Computed values

GGA-PBEsol gives the (11-20) surface of RuTlTeO6 [P312] (5.3 Å film) a mean NN distance of 1.889 Å, a film thickness (nucleus to nucleus) of 5.063 Å and a minimum interatomic distance of 1.691 Å.
r²SCAN gives the (11-20) surface of CoPdNi3 [R3m] (6.3 Å film) a mean NN distance of 2.392 Å, a film thickness (nucleus to nucleus) of 5.560 Å and a minimum interatomic distance of 2.295 Å.
r²SCAN gives the (11-20) surface of Ag2AuIn [P3m1] (4.5 Å film) a mean NN distance of 2.761 Å, a film thickness (nucleus to nucleus) of 3.999 Å and a minimum interatomic distance of 2.725 Å.
HSE predicts that the (001) surface plane of Rb4OBr2 [I4/mmm, #139] (film 8.5 angstroms in thickness) has a mean NN distance of 2.962 Å, a film thickness (nucleus to nucleus) of 5.263 Å and a minimum interatomic distance of 2.631 Å.
GGA-PBEsol predicts that the (001) surface plane of AgCeSi2 [Cmcm, #63] (film 8.3 angstroms in thickness) has a mean NN distance of 2.553 Å, a film thickness (nucleus to nucleus) of 6.262 Å and a minimum interatomic distance of 2.329 Å.
r²SCAN gives the (100) surface of HfTi2C3 [I4/mmm] (9.4 Å film) a mean NN distance of 2.118 Å, a film thickness (nucleus to nucleus) of 7.933 Å and a minimum interatomic distance of 2.044 Å.
r²SCAN predicts that the (010) surface plane of MoV3 [Cmcm, #63] (film 4.2 angstroms in thickness) has a mean NN distance of 2.357 Å, a film thickness (nucleus to nucleus) of 2.053 Å and a minimum interatomic distance of 2.321 Å.
HSE gives the (001) surface plane of TaTlF6 [Fm-3m, #225] (film 9.4 angstroms in thickness) a mean NN distance of 1.996 Å, a film thickness (nucleus to nucleus) of 8.301 Å and a minimum interatomic distance of 1.871 Å.
HSE06+D3 predicts that a two-dimensional crystal of SrS2O6 (strontium dithionate) [R3, #146] (1L) has a mean NN distance of 1.563 Å, a vertical height h between the lowest and highest atoms of 2.846 Å and an a-axis lattice constant of 5.940 Å.
r2SCAN+D3(BJ) gives a two-dimensional crystal of Mo2WS5Te [Cm, #8] (1L) a mean NN distance of 2.433 Å, a vertical height h between the lowest and highest atoms of 3.547 Å, an a-axis lattice constant of 3.229 Å and a unit-cell parameter b of 16.71 Å.
GGA-PBEsol predicts that the (11-20) surface of KRhTe2 [R3m] (8.2 Å film) has a mean NN distance of 2.787 Å, a film thickness (nucleus to nucleus) of 6.931 Å and a minimum interatomic distance of 2.530 Å.
r²SCAN predicts that the (010) surface plane of Sn3InPt2Sr2 [Cm, #8] (film 11.1 angstroms in thickness) has a mean NN distance of 2.831 Å, a film thickness (nucleus to nucleus) of 9.242 Å and a minimum interatomic distance of 2.653 Å.
r²SCAN predicts that the (100) surface plane of Rh5Ge2Si [Pbam, #55] (film 10.7 angstroms in thickness) has a mean NN distance of 2.417 Å, a film thickness (nucleus to nucleus) of 9.654 Å and a minimum interatomic distance of 2.357 Å.
HSE predicts that the (110) surface plane of PtSnO4 [I41md, #109] (film 4.6 angstroms in thickness) has a mean NN distance of 1.958 Å, a film thickness (nucleus to nucleus) of 4.295 Å and a minimum interatomic distance of 1.939 Å.
HSE predicts that the (11-20) surface of HfTi2SiC4 [P3m1] (8.4 Å film) has a mean NN distance of 1.941 Å, a film thickness (nucleus to nucleus) of 7.053 Å and a minimum interatomic distance of 1.784 Å.
r²SCAN gives the (001) surface plane of FeCa3N3 [Cmcm, #63] (film 12.4 angstroms in thickness) a mean NN distance of 2.037 Å, a film thickness (nucleus to nucleus) of 10.01 Å and a minimum interatomic distance of 1.758 Å.